Calculated properties

MgAgSb (F-43m, No. 216) by r2SCAN+rVV10 → formation enthalpy -0.3 eV atom⁻¹
Zr6SiI12 (R-3) by r2SCAN+rVV10 → formation enthalpy -1.0 eV atom⁻¹
LaGd4N5 (R-3m, No. 166) by r²SCAN → formation enthalpy -1.7 eV atom⁻¹
YThCo4B4 (P4/mmm, No. 123) by r²SCAN → formation enthalpy -0.5 eV atom⁻¹